Nb<sub>5</sub>TiC<sub>3</sub>N<sub>3</sub> (No. 8), O substituting for C (O<sub>C</sub>) (site 2 of 3), 16.7% O
functional: PBE
density of states N(E) averaged over approximately E<sub>F</sub> ± 0.4 eV: 0.381 states/eV per atom